First-principles data

Compound  System  Theory  Remark  Result
TlSe-type InGaTe2  Be at the Ga position, substituted fraction x = 1/8  WC  doubtful: it includes the strain energy of another functional's geometry  energy of substitution 0.21 eV
BaCdOS  (11-20)-cut slab, slab thickness of about 8 Å, surface indexed in the ordered cell  DFT-r2SCAN  -  ionization energy 4.74 eV